Simulation summary

crystal	symmetry	case	theory	remark	result
CrNi₃Tl₂Se₄	P4̄m2, no. 115	+1% uniaxial strain along [001]	r²SCAN	doubtful	density of electronic states g(E) within roughly 0.2 eV on either side of the Fermi level 0.942 states/eV per atom; near-EF spin polarization 19.05 %; largest local spin magnetic moment μ_spin 3.330 μ_B
ordered Sn₀.₅Si₀.₅O₂	C2, no. 5	at 4 GPa	PET-MAD-S 1.6 (machine-learned potential)	-	cell volume per atom 15.3 A^3/atom